First-principles data

We ran PBE0 on A15 Nb3Ge in Pm-3n and found that its magnetic moment per atom is 0.00 μB per atom.